First-principles data

## HfSeH2 [R3m], Sb substituting for Se, 1 in 16
DFT-HSE06 results
computed maximum bandgap in the neighbourhood of the Fermi energy: 0.902 eV
computed electronic gap between occupied and empty levels: 0.000 eV

## rhombohedral BiAlO3 [R3c], phosphorus atom occupying an aluminum lattice site (PAl), P doping level: 7.14%
DFT-HSE06 results
computed maximum bandgap in the neighbourhood of the Fermi energy: 3.916 eV
computed electronic gap between occupied and empty levels: 0.000 eV

## Ac2ZnMnO6 [C2/m]
B3LYP results
computed maximum bandgap in the neighbourhood of the Fermi energy: 3.304 eV
computed electronic gap between occupied and empty levels: 3.304 eV
maximum site-projected spin moment: 2.682 μ_B

## ordered Si0.5Ge0.1875Sn0.3125 [P1], carbon atom occupying a tin lattice site (CSn) (next to 1 Ge and 3 Si), sublattice concentration 1/10
B3LYP results
computed maximum bandgap in the neighbourhood of the Fermi energy: 0.585 eV
computed electronic gap between occupied and empty levels: 0.585 eV

## W3MoS4Te4, chlorine atom occupying a sulfur lattice site (ClS) (site 2 of 2) in a sheet, sublattice concentration 1/12
DFT-HSE06 results
computed maximum bandgap in the neighbourhood of the Fermi energy: 1.433 eV
computed electronic gap between occupied and empty levels: 0.000 eV

## rutile stannic oxide [P42/mnm]
DFT-HSE06 results
computed maximum bandgap in the neighbourhood of the Fermi energy: 2.796 eV
computed electronic gap between occupied and empty levels: 2.796 eV
measured: band gap 3.6 eV (n-type)

## ordered CdS0.375Se0.625 [P3m1], neutral cadmium vacancy (VCd) (site 5 of 8), supercell of 48 atoms
DFT-HSE06 results
remark: doubtful: the moment doesn't fit the electron count, so bands are partly filled on this k-mesh
computed maximum bandgap in the neighbourhood of the Fermi energy: 1.172 eV
computed electronic gap between occupied and empty levels: 0.000 eV
total spin magnetic moment of the cell: 1 μ_B
maximum site-projected spin moment: 0.452 μ_B

## Zn4SnGeO8 [I-4m2]
r2SCAN0 results
computed maximum bandgap in the neighbourhood of the Fermi energy: 3.850 eV
computed electronic gap between occupied and empty levels: 3.850 eV